Si diffusion along the Σ5 (310)[001] symmetric tilt grain boundary in fcc Ir
functional: DFT (r2SCAN)
remark: this method missed its lab check
segregation energy relative to the most stable site in bulk Ir (negative = favourable): -0.91 eV